Computed values

According to DFT-r2SCAN, B on Si's site next to C on Si's site in 3C-SiC (F-43m) (3C polytype, charge +1, Cs symmetry, local vibrational mode: the 3rd highest of 6, mostly of atoms other than the defect's C and B, in a phonon gap) (remark: the structure may be metastable in r2SCAN) has a fractional contribution to the mode kinetic energy from a C atom in the neighbourhood of the defect of 0.30, a proportion of the vibrational mode's kinetic energy localised on the carbon neighbour with the greater share among the 2 at 1.63 Å from the defect's carbon of 0.22, a fractional contribution to the mode kinetic energy from the lesser contributor of 2 carbon atoms 1.63 Å from the defect's carbon of 0.13 and an E_kin(atom)/E_kin(mode) for one C at 1.50 Å from the defect C of 0.03. According to DFT-r2SCAN, an O atom (bonded to 2 Ga and 1 Zn; 2.65 Å from the defect) at an O vacancy with one H 3.1 Å away (charge -1; as H on metal; the missing O was bonded to 2 Ga and 1 Zn; the metals nearest to the vacant site are In at 1.8 Å, Zn at 2.1 Å, Ga at 2.7 Å, In at 3.0 Å and Ga at 3.1 Å) in amorphous indium gallium zinc oxide with an atomic ratio of In:Ga:Zn = 1:1:2 (remark: such values missed their lab check; a learned potential made the glass; it may ionize in a larger cell; metals trap two of the electrons, and in HSE06 such forms are almost never as stable as charge +1) has a ¹⁷O NMR quadrupolar coupling parameter C_Q of -3.70 MHz and an asymmetry parameter of the nuclear quadrupole interaction of 0.48. According to DFT-r2SCAN, the P21/c monoclinic phase of ZrO2 with Ga dopants on 9.38% of cation sites and V co-dopants on 9.38% (fully relaxed, single Zr26Ga3V3O64 SQS) (remark: not checked against measurements) has an average ion-clamped dielectric constant ε_∞ of 5.02. At the r2SCAN on r2SCAN+rVV10 geometries level, the reaction Si-O + HF → Si-F + H-O of one molecule with one Si-O bond in glassy CaMgSi2O6 (lowest located in a site search for this bond type) (remark: the same calculation in r2SCAN+rVV10 missed its lab check on reaction energies; a learned potential made the glass; the search is unsure in glasses with a metal) shows a reaction energy ΔE referenced to the isolated molecule and the bare glass, negative if favorable of -1.26 eV. According to r2SCAN-D4/SMD//B3LYP-D4, NH3-mediated hydrolytic cleavage of the Si–H bond of SiH3-H in water (3 additional explicit water molecules, 1 M etchant, associative pathway, not the lowest path found) (remark: this method missed its lab check) has an effective activation Gibbs energy at 25 °C (maximum rise above the lowest preceding minimum, reactants included) of 75.0 kJ mol⁻¹. According to DFT-r2SCAN, the B–Hf complex (B_Si–Hf_Si) in α-quartz silicon(IV) oxide (ground-state structure at each charge state q) (remark: the supercell may bias an open shell's anisotropy; not checked against measurements) has a strain derivative of the formation energy in charge state 0 under tensile biaxial strain in the (001) plane of -22 meV/%, a strain derivative of the defect formation energy for uniaxial stress along [100] (tensile strain positive), charge state 0, minimum over defect orientations of -42 meV/% and a rate of change of the formation energy with uniaxial-stress tensile strain along [100], q = 0, highest value over orientations of 49 meV/%. According to RPBE//r2SCAN+rVV10, the reaction HCl(g) → HCl(surface, split or whole) on m-HfO2(-111), initially bare, θ(HCl) = 5.3 nm⁻² (cell area 1.31 nm²) (remark: not checked against measurements; a rebuilt layer, which a real surface needn't reach) has a coverage-averaged reaction energy, 3.1 nm⁻² → this coverage of -0.61 eV. According to ωB97M-V/SMD//B3LYP-D4, neutral Si–Ge bond hydrolysis in Si(OH)3–Ge(SiH3)3 (SiGe cluster model) in water (neat H₂O, associative path, 3 added explicit H₂O) (remark: this method missed its lab check; the change with temperature is unreliable; ωB97M-V's barriers for Ge and SiGe are far above those from measured etch rates) has an effective activation Gibbs energy at 80 °C (maximum rise above the lowest preceding minimum, reactants included) of 75.3 kJ mol⁻¹, a log10 of the per-bond transition state theory rate in s⁻¹ at 80 °C in pure H2O of 1.7, an effective activation Gibbs energy at 160 °C (maximum rise above the lowest preceding minimum, reactants included) of 91.0 kJ mol⁻¹ and a log10 of the per-bond transition state theory rate in s⁻¹ at 160 °C in pure H2O of 2.0. At the G₀W₀@r2SCAN + r2SCAN relaxation energies level, interstitial W in ordered Mg0.125Zn0.875Se (F-43m, #216) (atomically ordered alloy) (remark: a lower state may be missing; spin-orbit coupling matters here, and is left out; less sure for a partly filled d or f shell; the host's gap may be too narrow; not converged with the cell's size; not checked against measurements) shows a donor level (0/+) above E_v of 2.54 eV. According to r2SCAN+rVV10, single Mg atom on free-standing monolayer 1H-MoTe2 with one Te of the top layer substituted by O (adsorbed state reached from the upper face, periodic substrate layer of 63 atoms) has a HOMO energy relative to the vacuum level on the atom's side of -4.40 eV and a lowest unoccupied level relative to vacuum on the atom side of -3.96 eV. According to PBEsol on rescaled r2SCAN geometries, interstitial B in molybdenum monophosphide (P-6m2, #187) (energetically preferred site, B with 3 P and 6 Mo neighbors, B2H6 as the B source, H2 released) (remark: not checked against measurements) has a solution energy E_sol excluding zero-point energy of 2.36 eV and an energy of solution corrected for zero-point vibrations using r2SCAN frequencies of 2.02 eV. At the PW6B95-D3(BJ)//ωB97X-D3(BJ) level, gas-phase ligand exchange between WO2Cl2 and SiH2Cl2 to form WH(O)2Cl and SiHCl3 (remark: not checked against measurements) shows an enthalpy of activation at 298 K (singlet pathway, from separated reactants) of 96.4 kJ mol⁻¹. According to PBEsol + harmonic transition-state theory on rescaled r2SCAN geometries and vibrations, N migration by the interstitial mechanism in W2C (P-31m) (at rest N takes a site of C and pushes that atom out, in the fastest direction, within the (001) plane) (remark: not checked against measurements; the lowest interstitial has a host atom off its site, which may take a high barrier to reach; in the undisturbed crystal it would dissolve less, bind to vacancies more strongly and perhaps move faster; one saddle of the network is mostly a move of host atoms, with an assumed prefactor; most of the impurity would be trapped at vacancies, so a measured diffusivity would be lower; reaching this path from the most stable site may cost more) has a base-10 logarithm of the diffusivity D (m²/s) at 100 °C of -24.2, a base-10 logarithm of the diffusivity D (m²/s) at 400 °C of -16.6, a base-10 logarithm of the diffusivity D (m²/s) at 800 °C of -13.1, a diffusion activation energy Q (from the slope of the Arrhenius plot at 400 °C) of 1.25 eV and a common logarithm of the diffusion frequency factor D₀ in m²/s at 400 °C of -7.2. At the LAK on r2SCAN geometries level, an O atom (bonded to 4 Zn; 3.55 Å from the defect) at an O vacancy (charge +2; the missing O was bonded to 1 Ga and 2 Zn; nearest metals Zn at 2.1 Å, Zn at 2.3 Å, Ga at 2.9 Å, Zn at 3.1 Å and Zn at 3.2 Å) in amorphous In-Ga-Zn oxide (In:Ga:Zn = 1:1:4) (remark: such values missed their lab check; a learned potential made the glass) shows a ¹⁷O NMR quadrupolar coupling parameter C_Q of 1.11 MHz. At the rev-vdW-DF2 level, the reaction Ru(PhEt)(chd)* → Ru(cyclo[CH2CHCHCHCHCH])(PhEt)* + H* on Ru(10-15) precovered with 5.9 NH per nm² (1.69 nm² cell, PhEt: ethylbenzene, chd: 1,3-cyclohexadiene) (remark: this method missed its lab check on clean surfaces' barriers; the barrier may be far too high, as the path may not begin at the reactant's lowest pose; the layer rearranges into a higher form than its reference, and a lower one may exist; the search may have missed a lower arrangement of the layer; the barrier may be too low, as DFT didn't follow the whole path) shows a transition-state energy referenced to the vapour-phase reactant of -2.28 eV. At the DD-PBE0 level, interstitial hydrogen in amorphous indium tin zinc oxide (In:Sn:Zn = 4:1:1) (realization no. 3 of the 150-atom cell, electron chemical potential at the CBM, atomic reference ½H2) (remark: a learned potential made the glass; the activation energy is too high, to judge by measurements on In-Ga-Zn oxides) shows an E_f + E_m (lowest formation energy, long-range migration barrier), q = +1 of -0.06 eV. According to PBEsol on HSE06 geometries, the Y–vacancy complex (Y_Al–Va_N) in wurtzite aluminium nitride (charge 0, spin 1/2, about Cs symmetry, nucleus: N with 3 Al at 1.86 to 1.87 Å and 1 Y at 2.26 Å, 2.26 Å from the atom with the most spin) has a ¹⁴N Fermi contact hyperfine constant of -0.73 MHz, a ¹⁴N anisotropic hyperfine constant b (A∥ = a + 2b) of 0.91 MHz, a C_Q(¹⁴N) of -0.74 MHz and a net spin within the atom's Voronoi cell of 0.024 electrons. At the r2SCAN on HSE06 geometries level, Fe on Ge's site in rutile GeO2 (P42/mnm) (charge -1, spin 5/2, about D2h symmetry, nucleus: O with 3 Ge at 1.87 to 1.90 Å, 4.44 Å from the atom with the most spin, mean of 8 alike) (remark: in a test radical the isotropic part was over 25% off the all-electron value) shows an isotropic ¹⁷O hyperfine constant A_iso of -0.50 MHz and an axial component of the ¹⁷O hyperfine tensor, (A∥ − A_iso)/2 of -0.27 MHz. At the DFT-r2SCAN level, the 12 non-hydroxyl O atoms (those within 4 Å of the defect) at interstitial H (charge -1; as a hydroxyl; nearest metals Zn at 2.3 Å, Zn at 2.5 Å, Zn at 2.7 Å, In at 2.7 Å and In at 2.7 Å) in amorphous indium-zinc oxide (1:3 In:Zn) (remark: not checked against measurements; a learned potential made the glass; it may ionize in a larger cell; metals trap two of the electrons, and in HSE06 such forms are almost never as stable as charge +1; without the cell's charged background, about 0.2 eV higher per unit of positive charge) shows an average O 1s XPS binding-energy shift (initial-state approximation, referenced to the same atoms without the defect) of -0.25 eV. According to HSE06 ΔSCF, an O atom (bonded to 1 H at 0.96 Å and 3 Hf at 2.21 to 2.62 Å; bonded to the added H; 1.7 Å into the amorphous HfO2 from the interface) at an O vacancy with added H (charge +3; 0.9 Å into the amorphous HfO2 from the interface) in a stack of amorphous HfO2 on amorphous SiO2 (remark: atoms' shifts narrowly missed their lab check; one small model of the interface; includes a wider rearrangement of the stack; atoms move off their sites; the passivant doesn't stay bonded at the defect) has an O 1s BE shift (reference: mean peak position inside the amorphous HfO2, defect absent) of 2.10 eV. According to DFT (LDA), an anatase TiO2 supercell of 16 formula units with 1 Sc and 1 Sb substituting for Ti (most stable configuration found, fully relaxed, Pm symmetry, ideal anatase axes, a ≤ b) (remark: the same calculation in r2SCAN+rVV10 missed its lab check) has a frequency of the soft mode polarized along a of 252 cm-1, a b-axis soft-mode frequency of 248 cm-1, a frequency of the soft mode polarized along c of 328 cm-1, an a-axis soft-mode contribution normalized to the a-axis ionic dielectric constant of 0.33, a b-axis soft-mode contribution normalized to the b-axis ionic dielectric constant of 0.52 and a fractional soft-mode contribution to ε_ion along c of 0.19. At the r2SCAN on r2SCAN+rVV10 geometries level, bulk body-centred tetragonal (P42/mnm) GaN (remark: not checked against measurements) shows a ΔE vs. bulk WZ (P63mc) of 112.8 meV per cation. According to transition-state theory on RPBE with r2SCAN+rVV10's prefactor, a single Zn adatom at an A step (with a square microfacet) of Au(111) (remark: the same calculation in r2SCAN+rVV10 missed its lab check on barriers; only a scale, as the barrier is under 3 kT) has an interlayer mass-transport rate per path, hopping mechanism, downward, at 100 °C of 1.7e+11 s⁻¹, an interlayer mass-transport rate per path, hopping mechanism, downward, at 250 °C of 3.6e+11 s⁻¹ and an interlayer mass-transport rate per path, hopping mechanism, downward, at 400 °C of 5.6e+11 s⁻¹. According to DFT-HSE06, interstitial O in ordered GeSe0.25S0.75 (P-1, #2) (atomically ordered alloy) has a closest oxygen–germanium distance, charge state 0 of 1.72 Å and a closest oxygen–germanium distance, charge state -2 of 1.93 Å.